rev-vdW-DF2//r2SCAN+rVV10 run on (111) surface of β-PbF2, reaction Pb(py)* + pyridine(g) → Pb(py)2* (py = pyridine) at a top Pb atom (originally bonded to 7 F), surface area of 1.35 nm² per cell (remark: not checked against measurements; a state may be metastable; crowded by its periodic images) finished: reaction energy ΔE for taking up the ligand = -0.16 eV
r2SCAN+rVV10 run on a-SiO2 with free OH at 1.4 per nm², reaction Si(OCH3)* + CH3OH(g) → Si(OCH3)2* + H* (on O) at a top Si atom (originally bonded to 4 O), surface area of 1.45 nm² per cell (remark: not checked against measurements; a state may be metastable; another Si also takes a fifth neighbour, which the equation doesn't show; one patch of a glass that a learned potential made; the site is in a strained three-membered ring; the surface is metastable, as it has a lower form) finished: reaction energy ΔE for taking up the ligand = -1.09 eV
ωB97M-V//r2SCAN+rVV10 run on β-ZrF4(100) with one ZrF4 adunit, reaction Zr* + F* + Hacnac(g) → Zr(acnac)* + HF(g) (acnac = 4-iminopent-2-en-2-olate) at the added Zr atom (originally bonded to 6 F), surface area of 1.54 nm² per cell (remark: not checked against measurements) finished: reaction energy ΔE for taking up the ligand = -0.82 eV
rev-vdW-DF2//r2SCAN+rVV10 run on LaF3 (0001), reaction La(dmae)2* + F* + Hdmae(g) → La(dmae)3* + HF(g) (dmae = 2-dimethylaminoethoxide) at a top La atom (originally bonded to 9 F), surface area of 1.33 nm² per cell (remark: not checked against measurements; a state may be metastable; crowded by its periodic images) finished: reaction energy ΔE for taking up the ligand = 0.38 eV
ωB97M-V//r2SCAN+rVV10 run on α-AlF3(11-20) slab, reaction Al* + F* + Zn(C2H5)2(g) → Al(C2H5)* + ZnF(C2H5)(g) at a top Al atom (originally bonded to 5 F), surface area of 1.39 nm² per cell (remark: not checked against measurements) finished: reaction energy ΔE for taking up the ligand = 0.52 eV
r2SCAN+rVV10 run on 5-fold site on the FeF3(01-12) surface, reaction Fe(hfac)2* + F* + Hhfac(g) → Fe(hfac)3* + HF(g) at a top Fe atom (originally bonded to 5 F), surface area of 1.33 nm² per cell (remark: not checked against measurements; a state may be metastable; crowded by its periodic images) finished: reaction energy ΔE for taking up the ligand = 0.09 eV
r2SCAN+rVV10 run on fluorinated (-111) surface of monoclinic HfO2 with 18.3 F atoms per nm², reaction Hf* + TMEDA(g) → Hf(TMEDA)* (TMEDA = tetramethylethylenediamine) at a top Hf atom (originally bonded to 6 F; already out on the surface, 6.3 Å from its lattice site), rebuilt surface structure, A_cell = 1.31 nm² (remark: not checked against measurements; the surface has many rebuilt forms, and lower ones may exist; the surface is metastable, as it has a lower form) finished: reaction energy ΔE for taking up the ligand = -2.93 eV
RPBE//r2SCAN+rVV10 run on ZnF2 (110), reaction Zn* + F* + iPrOH(g) → Zn(OiPr)* + HF(g) at a top Zn atom (originally bonded to 5 F), surface area of 1.65 nm² per cell (remark: not checked against measurements) finished: reaction energy ΔE for taking up the ligand = 0.49 eV
r2SCAN+rVV10 run on (-111) surface of β-ZrF4, reaction Zr(NMe2)* + F* + Ga(NMe2)3(g) → Zr(NMe2)2* + GaF(NMe2)2(g) at a top Zr atom (originally bonded to 6 F), surface area of 1.80 nm² per cell (remark: not checked against measurements; a state may be metastable) finished: reaction energy ΔE for taking up the ligand = 0.54 eV
ωB97M-V//r2SCAN+rVV10 run on sixfold-coordinated site on ScF3(100), reaction Sc* + NH3(g) → Sc(NH3)* at a top Sc atom (originally bonded to 6 F), surface area of 1.62 nm² per cell (remark: not checked against measurements; a state may be metastable) finished: reaction energy ΔE for taking up the ligand = -1.33 eV
ωB97M-V//r2SCAN+rVV10 run on NiF2 (110), reaction Ni* + PMe3(g) → Ni(PMe3)* at a top Ni atom (originally bonded to 5 F), surface area of 1.20 nm² per cell (remark: not checked against measurements) finished: reaction energy ΔE for taking up the ligand = -2.06 eV
RPBE//r2SCAN+rVV10 run on amorphous HfOF2, reaction Hf(NH3)* + NH3(g) → Hf(NH3)2* at a top Hf atom (originally bonded to 6 F), 1.39 nm² cell (remark: not checked against measurements; a state may be metastable; one site of one small amorphous model) finished: reaction energy ΔE for taking up the ligand = -0.43 eV
RPBE//r2SCAN+rVV10 run on (0001)-oriented β-Si3N4 with a mixed surface termination of F (6.0 per nm²) and NH (6.0 per nm²), reaction Si* + F* + H2O(g) → Si(OH)* + HF(g) at a top Si atom (originally bonded to 3 N and 1 F), surface area of 1.50 nm² per cell (remark: not checked against measurements) finished: reaction energy ΔE for taking up the ligand = 0.49 eV
HSE06-D3(BJ)//r2SCAN+rVV10 run on GaF3(01-12) at its fivefold site, reaction Ga* + F* + HBr(g) → GaBr* + HF(g) at a top Ga atom (originally bonded to 5 F), 2.01 nm² cell (remark: not checked against measurements; a state may be metastable) finished: reaction energy ΔE for taking up the ligand = -0.32 eV
rev-vdW-DF2//r2SCAN+rVV10 run on SnF4 (001), reaction Sn* + F* + C2H6(g) → Sn(C2H5)* + HF(g) at a top Sn atom (originally bonded to 6 F), surface area of 1.65 nm² per cell (remark: not checked against measurements) finished: reaction energy ΔE for taking up the ligand = -0.13 eV
rev-vdW-DF2//r2SCAN+rVV10 run on α-Al2O3(0001) slab with a fluorinated surface holding 10.2 F per nm², reaction Al* + F* + Si(CH3)3(OCH3)(g) → Al(OCH3)* + SiF(CH3)3(g) at a top Al atom (originally bonded to 3 F and 3 O), rebuilt surface structure, A_cell = 1.37 nm² (remark: not checked against measurements; the surface has many rebuilt forms, and lower ones may exist) finished: reaction energy ΔE for taking up the ligand = -0.99 eV
ωB97M-V//r2SCAN+rVV10 run on clean bixbyite In2O3(111), reaction InCl3(PMe3)* + PMe3(g) → InCl3(PMe3)2* at a top In atom (originally bonded to 5 O), surface area of 1.78 nm² per cell (remark: not checked against measurements; a state may be metastable) finished: reaction energy ΔE for taking up the ligand = -0.92 eV
RPBE//r2SCAN+rVV10 run on amorphous HfF4, reaction Hf(NMe2)2* + F* + HNMe2(g) → Hf(NMe2)3* + HF(g) at a top Hf atom (originally bonded to 6 F), 1.39 nm² cell (remark: not checked against measurements; a state may be metastable; one site of one small amorphous model) finished: reaction energy ΔE for taking up the ligand = 2.15 eV
r2SCAN+rVV10 run on bare bixbyite Sc2O3(111), reaction Sc* + CH3COOH(g) → Sc(CH3COO)* + H* (on O) at a top Sc atom (originally bonded to 5 O), 1.67 nm² cell (remark: not checked against measurements; a state may be metastable) finished: reaction energy ΔE for taking up the ligand = -2.39 eV
r2SCAN+rVV10 run on adatom-bearing Ni(111), reaction NiCl2(N2H4)* + N2H4(g) → NiCl2(N2H4)2* at the added Ni atom (originally bonded to 3 Ni), surface area of 1.30 nm² per cell (remark: not checked against measurements; a state may be metastable) finished: reaction energy ΔE for taking up the ligand = -1.55 eV
rev-vdW-DF2//r2SCAN+rVV10 run on FeCl2(10-14), reaction Fe* + pyridine(g) → Fe(py)* (py = pyridine) at a top Fe atom (originally bonded to 5 Cl), 1.50 nm² cell (remark: not checked against measurements; its electronic state is in doubt) finished: reaction energy ΔE for taking up the ligand = -1.11 eV
rev-vdW-DF2//r2SCAN+rVV10 run on LaCl3 (10-10), reaction La(PEt3)* + PEt3(g) → La(PEt3)2* at a top La atom (originally bonded to 8 Cl), surface area of 1.96 nm² per cell (remark: not checked against measurements; a state may be metastable) finished: reaction energy ΔE for taking up the ligand = -0.30 eV
rev-vdW-DF2//r2SCAN+rVV10 run on CoF2 (110), reaction Co* + F* + Hacac(g) → Co(acac)* + HF(g) at a top Co atom (originally bonded to 5 F), surface area of 1.25 nm² per cell (remark: not checked against measurements; its electronic state is in doubt) finished: reaction energy ΔE for taking up the ligand = -0.63 eV
ωB97M-V//r2SCAN+rVV10 run on CaF2 (111), reaction Ca* + F* + H(Me2amd)(g) → Ca(Me2amd)* + HF(g) (Me2amd = N,N'-dimethylacetamidinate) at a top Ca atom (originally bonded to 7 F), surface area of 1.52 nm² per cell (remark: not checked against measurements) finished: reaction energy ΔE for taking up the ligand = 1.32 eV
rev-vdW-DF2//r2SCAN+rVV10 run on clean NiO(100) surface, reaction NiCl2* + TMEDA(g) → NiCl2(TMEDA)* (TMEDA = tetramethylethylenediamine) at a top Ni atom (originally bonded to 5 O), surface area of 1.38 nm² per cell (remark: not checked against measurements; its electronic state is in doubt) finished: reaction energy ΔE for taking up the ligand = -1.63 eV
rev-vdW-DF2//r2SCAN+rVV10 run on BaF2(111), reaction Ba* + F* + HNMe2(g) → Ba(NMe2)* + HF(g) at a top Ba atom (originally bonded to 7 F), 1.48 nm² cell (remark: not checked against measurements) finished: reaction energy ΔE for taking up the ligand = 2.20 eV
RPBE//r2SCAN+rVV10 run on CuCl2 (001), reaction Cu* + PF3(g) → Cu(PF3)* at a top Cu atom (originally bonded to 4 Cl), surface area of 1.67 nm² per cell (remark: not checked against measurements; a lower magnetic state may exist; a state may be metastable; its electronic state is in doubt) finished: reaction energy ΔE for taking up the ligand = 0.81 eV
HSE06-D3(BJ)//r2SCAN+rVV10 run on CuCl (110), reaction Cu(CO)* + CO(g) → Cu(CO)2* at a top Cu atom (originally bonded to 3 Cl), surface area of 1.60 nm² per cell (remark: not checked against measurements; a state may be metastable; the whole slab distorted, so it may not be the real surface) finished: reaction energy ΔE for taking up the ligand = -0.09 eV
r2SCAN+rVV10 run on fluorinated anatase TiO2(101) with an F coverage of 10.3 nm⁻², reaction Ti(NMe2)2* + F* + Ga(NMe2)3(g) → Ti(NMe2)3* + GaF(NMe2)2(g) at a top Ti atom (originally bonded to 4 O and 2 F), surface area of 1.16 nm² per cell (remark: not checked against measurements; a state may be metastable) finished: reaction energy ΔE for taking up the ligand = 1.21 eV